Simulation summary

| crystal | case | functional | Cr self-force constant along the softest principal axis [eV/Å²] | intermediate principal value of the onsite force-constant tensor Φ_ii of the chromium atom [eV/Å²] | on-site IFC of Cr (stiffest axis) [eV/Å²] |
|---|---|---|---|---|---|
| AlN | Cr_i, q = +3, 3 unpaired spins | r2SCAN | 20.4 | 25.0 | 27.2 |